## gas-phase oxidative addition CuCp + CH3CH2I → Cu(C2H5)CpI
ωB97X-D3(BJ) results
remark: a species has a lower, rearranged form
partial charge on the product's copper atom (Hirshfeld scheme): 0.47 e